According to HSE06 (relaxed in HSE06), hydrogen interstitial (H_i) in amorphous Sn-Zn oxide with Sn:Zn = 1:2 (per-site values, averaged) (remark: a learned potential made the glass; not checked against measurements; some of its traps are shallow in r2SCAN, and may ionise in a larger cell) has an energy of a hydroxyl with two nearby trapped electrons relative to the hydride in charge state -1 of -0.70 eV.
According to DD-PBE0, hydrogen interstitial (H_i) in amorphous In-Ge oxide with In:Ge = 5:1 (per-site values, averaged) (remark: a learned potential made the glass; not checked against measurements; some of its traps are shallow in r2SCAN, and may ionise in a larger cell) has an energy of a hydroxyl with two nearby trapped electrons relative to the hydride in charge state -1 of -0.69 eV.
According to DFT (r2SCAN), amorphous aluminum tin zinc oxide (Al:Sn:Zn = 1:2:4 in atomic ratio) with interstitial hydrogen (per-site values, averaged) (remark: a learned potential made the glass; not checked against measurements; some of its traps are shallow in r2SCAN, and may ionise in a larger cell) has an energy of a hydroxyl with two nearby trapped electrons relative to the hydride in charge state -1 of -0.66 eV.
At the hybrid DFT (HSE06) level, interstitial H in amorphous In-W oxide (In:W = 5:1) (mean over sites) (remark: a learned potential made the glass; not checked against measurements) shows an energy of a hydroxyl with two nearby trapped electrons relative to the hydride in charge state -1 of -0.81 eV.